DFT results

Formula	Symmetry	Case	Theory	Result	measured
CaPt₄In₂	I4/mcm, no. 140	spin-restricted	DFT-r2SCAN	density 12.56 g/cm³; cohesive energy 4.90 eV/atom; states at Fermi level 0.38 per eV per atom	-
blue gold (AuIn₂)	-	-	DFT-r2SCAN	density 9.99 g/cm³; cohesive energy 3.05 eV/atom; states at Fermi level 0.33 per eV per atom	density 10.3 g/cm³
ScF3	Fd-3m	no spin	DFT-r2SCAN	density 2.10 g/cm³; cohesive energy 5.90 eV/atom	ScF3 (Pm-3m): density 2.5 g/cm³, cohesive energy 5.86 eV per atom (heats of formation)
antifluorite dilithium sulfide	-	-	DFT-r2SCAN	density 1.66 g/cm³; energy above competing phases -789 meV/atom; cohesive energy 3.55 eV/atom	density 1.63 g/cm³ (fluorite, X-ray), cohesive energy 3.59 eV per atom (heats of formation)
CaLaSbBr₂	P2₁/m, no. 11	-	DFT-PBE	density 4.09 g/cm³; energy above competing phases 87 meV/atom; cohesive energy 3.98 eV/atom	-
KIO4	I41/amd	-	DFT-r2SCAN	density 3.21 g/cm³; cohesive energy 2.95 eV/atom	KIO4 (phase not stated): density 3.618 g/cm³ (tetragonal)
Cs₂TlVS₄	I-42m, no. 121	-	DFT-PBE	density 3.96 g/cm³; energy above competing phases 31 meV/atom; cohesive energy 3.63 eV/atom	-
Pb₂O₃ (dilead trioxide)	P2₁/c, no. 14	-	DFT-r2SCAN	density 9.82 g/cm³; energy above competing phases 9 meV/atom; cohesive energy 3.93 eV/atom	density 10.05 g/cm³ (298 K)
AgFe₂OF₅	Pmma, no. 51	-	r2SCAN+U	density 4.62 g/cm³	-
Cu₃MoO₆	P-1, no. 2	-	DFT-r2SCAN	density 5.44 g/cm³; energy above competing phases 30 meV/atom; cohesive energy 4.70 eV/atom; states at Fermi level 0.00 per eV per atom	-
Rb₂HfO₃	C2/m, no. 12	-	DFT-r2SCAN	density 6.55 g/cm³; energy above competing phases 105 meV/atom; cohesive energy 5.32 eV/atom	-
NaMnTiTe₄	Pm, no. 6	-	DFT-r2SCAN	density 4.97 g/cm³; energy above competing phases 37 meV/atom; cohesive energy 3.33 eV/atom; states at Fermi level 0.32 per eV per atom	-